We ran rSCAN on B2 ZrZn and found that its electronic density of states near the Fermi level (within about 0.2 eV) is 0.224 states/eV per atom.

We ran DFT (PBEsol) on B2 ruthenium aluminide [Pm-3m] (biaxially strained by -3% in the (001) plane) and found that its electronic density of states near the Fermi level (within about 0.2 eV) is 0.728 states/eV per atom, its mean Fermi velocity ⟨v_F⟩ is 5.864 10⁵ m/s, its unscreened plasma energy averaged over polarisation directions is 8.086 eV, its ω_p (basal plane) is 8.071 eV, its c-axis unscreened plasma energy is 8.118 eV and its bulk resistivity × MFP, directional mean is 5.426 10⁻¹⁶ Ω m².

When ZrTa2C3 [I4/mmm] is calculated with RPBE, the electronic density of states near the Fermi level (within about 0.2 eV) is 0.306 states/eV per atom.

When fcc copper is calculated with DFT (LDA), the electronic density of states near the Fermi level (within about 0.2 eV) is 0.286 states/eV per atom, the mean Fermi velocity ⟨v_F⟩ is 11.21 10⁵ m/s, the unscreened plasma energy averaged over polarisation directions is 9.319 eV and the bulk resistivity × MFP, directional mean is 6.384 10⁻¹⁶ Ω m². When it is measured, the plasma energy is 8.4 eV (300 K, infrared Drude fit).

When NbW3 [Pm-3m] is calculated with DFT (PBE), the electronic density of states near the Fermi level (within about 0.2 eV) is 1.424 states/eV per atom and the mean Fermi velocity ⟨v_F⟩ is 3.499 10⁵ m/s.

We ran WC on EuGe2-type calcium disilicide and found that its electronic density of states near the Fermi level (within about 0.2 eV) is 0.189 states/eV per atom, its mean Fermi velocity ⟨v_F⟩ is 6.528 10⁵ m/s, its unscreened plasma energy averaged over polarisation directions is 3.290 eV, its ω_p (basal plane) is 3.578 eV, its c-axis unscreened plasma energy is 2.619 eV and its bulk resistivity × MFP, directional mean is 31.96 10⁻¹⁶ Ω m².

When ZrTiGe2 [R-3m] is calculated with DFT (PBE), the electronic density of states near the Fermi level (within about 0.2 eV) is 0.277 states/eV per atom and the mean Fermi velocity ⟨v_F⟩ is 3.924 10⁵ m/s.

We ran rev-vdW-DF2 on D022 tantalum trialuminide and found that its electronic density of states near the Fermi level (within about 0.2 eV) is 0.157 states/eV per atom and its mean Fermi velocity ⟨v_F⟩ is 3.443 10⁵ m/s.

When L10 PtZn (under 2.5 GPa) is calculated with DFT (PBEsol), the electronic density of states near the Fermi level (within about 0.2 eV) is 0.215 states/eV per atom, the mean Fermi velocity ⟨v_F⟩ is 11.47 10⁵ m/s, the G_VRH is 77.80 GPa, the E_VRH is 208.5 GPa, the elastic stiffness constant C11 is 355.8 GPa and the elastic stiffness constant C12 is 123.0 GPa.

When dibarium nitride [R-3m] is calculated with PBEsol+D3(BJ), the electronic density of states near the Fermi level (within about 0.2 eV) is 0.641 states/eV per atom and the mean Fermi velocity ⟨v_F⟩ is 2.776 10⁵ m/s.

When WNbC2 [P-6m2] (constrained to the TaNbC2 lattice) is calculated with DFT (PBEsol), the electronic density of states near the Fermi level (within about 0.2 eV) is 0.531 states/eV per atom, the mean Fermi velocity ⟨v_F⟩ is 3.541 10⁵ m/s, the unscreened plasma energy averaged over polarisation directions is 4.298 eV, the ω_p (basal plane) is 5.037 eV, the c-axis unscreened plasma energy is 2.163 eV and the bulk resistivity × MFP, directional mean is 11.27 10⁻¹⁶ Ω m².

We ran SCAN on MoW2 [I4/mmm] and found that its electronic density of states near the Fermi level (within about 0.2 eV) is 0.456 states/eV per atom and its mean Fermi velocity ⟨v_F⟩ is 7.883 10⁵ m/s.

We ran DFT (PBEsol) on B1 zirconium carbide and found that its electronic density of states near the Fermi level (within about 0.2 eV) is 0.153 states/eV per atom, its mean Fermi velocity ⟨v_F⟩ is 5.633 10⁵ m/s, its unscreened plasma energy averaged over polarisation directions is 3.164 eV and its bulk resistivity × MFP, directional mean is 31.52 10⁻¹⁶ Ω m².

We ran DFT (LDA) on SrPd2P2 [I4/mmm] and found that its electronic density of states near the Fermi level (within about 0.2 eV) is 0.360 states/eV per atom.

When LaNi2Si2 [I4/mmm] (constrained to the LaNi2P2 lattice) is calculated with revPBE, the electronic density of states near the Fermi level (within about 0.2 eV) is 0.770 states/eV per atom.

When Ag [Fm-3m] (+1.5% shear strain between [110] and [001]) is calculated with DFT (PBEsol) (remark: doubtful), the electronic density of states near the Fermi level (within about 0.2 eV) is 0.263 states/eV per atom and the E(ε) − E(0) is 0.147 meV atom⁻¹.

We ran PBE+D4 on B32 lithium aluminide (under uniaxial strain of +3% in the [111] direction) and found that its electronic density of states near the Fermi level (within about 0.2 eV) is 0.176 states/eV per atom, its mean Fermi velocity ⟨v_F⟩ is 5.777 10⁵ m/s, its E(ε) − E(0) is 4.833 meV atom⁻¹ and its uniaxial tensile stress (negative in compression) is 3.400 GPa.

We ran DFT (PBEsol) on HfWAlC [P-6m2] and found that its electronic density of states near the Fermi level (within about 0.2 eV) is 0.527 states/eV per atom, its G_VRH is 117.9 GPa, its E_VRH is 291.0 GPa, its elastic stiffness constant C11 is 332.4 GPa, its elastic stiffness constant C12 is 97.96 GPa and its elastic stiffness constant C13 is 120.6 GPa.

We ran PBEsol+SOC on hcp Sn [P63/mmc] and found that its electronic density of states near the Fermi level (within about 0.2 eV) is 0.525 states/eV per atom and its mean Fermi velocity ⟨v_F⟩ is 11.99 10⁵ m/s.

When VNbCS [R3m] is calculated with DFT (PBEsol), the electronic density of states near the Fermi level (within about 0.2 eV) is 0.532 states/eV per atom, the mean Fermi velocity ⟨v_F⟩ is 3.529 10⁵ m/s, the G_VRH is 107.0 GPa, the E_VRH is 273.3 GPa, the elastic stiffness constant C11 is 356.2 GPa and the elastic stiffness constant C12 is 99.47 GPa.

When Nb2BAs [P63/mmc] is calculated with rSCAN, the electronic density of states near the Fermi level (within about 0.2 eV) is 0.277 states/eV per atom.

When CaIr2 [Fd-3m] (constrained to the SrIr2 lattice) is calculated with DFT (PBE), the electronic density of states near the Fermi level (within about 0.2 eV) is 1.070 states/eV per atom.

When diyttrium carbide [R-3m] (under uniaxial strain of -1.5% in the [0001] direction) is calculated with DFT (r2SCAN), the electronic density of states near the Fermi level (within about 0.2 eV) is 0.767 states/eV per atom, the mean Fermi velocity ⟨v_F⟩ is 2.206 10⁵ m/s, the unscreened plasma energy averaged over polarisation directions is 2.189 eV, the ω_p (basal plane) is 2.497 eV, the c-axis unscreened plasma energy is 1.383 eV and the bulk resistivity × MFP, directional mean is 22.46 10⁻¹⁶ Ω m².

We ran DFT (r2SCAN) on WMoGe [P3m1] (remark: doubtful) and found that its electronic density of states near the Fermi level (within about 0.2 eV) is 0.703 states/eV per atom.